Within HSE06, TlLiS in P4/nmm is found to have an electron band mass of 0.26 m₀.
Within r2SCAN, RbCdYBr6 in P312 is found to have an electron band mass of 0.65 m₀.